Simulation summary

compound, space group, case, method, surface energy γ [J/m^2]
orthorhombic SrZrO₃, Pnma, "(001)-oriented surface, 5.8 Å film", MACE-MPA-0 (machine-learned potential), 0.95